First-principles data

* polar dissociation of an isolated SeH(SiH3) molecule to Se(SiH3)⁺ and H⁻ by electron impact: CCSD(T)//ωB97X-D3(BJ) (remark: not checked against measurements) thermodynamic threshold energy at 0 K 11.64 eV
* dissociative electron attachment to gas-phase Al(PH3) giving Al⁻ + PH3: B2GP-PLYP-D3(BJ)//ωB97X-D3(BJ) (remark: not checked against measurements) thermodynamic threshold energy at 0 K 0.01 eV